1. t-phase (P42/nmc) HfO₂ with La and Gd dopants on 3.12% and 3.12% of the cation sites and compensating vacancies on 1.56% of the O sublattice, zero stress, one Hf₃₀LaGdO₆₃ special quasirandom structure (SQS): HSE (remark: not checked against measurements; the tetragonal cell is distorted, and is tetragonal only on average; 4f levels left out) calculated band gap (counting any defect levels) 5.9 eV
2. β-Ga2O3 in C2/m, Mg on Ga's site, in its lowest form at each charge: DD-r2SCAN (remark: the supercell may bias an open shell's anisotropy; not checked against measurements) rate of change of formation energy with (001) in-plane biaxial tensile strain at charge 0 -67 meV/%, formation energy change per unit tensile strain under [100] uniaxial stress, defect charge 0 -15 meV/%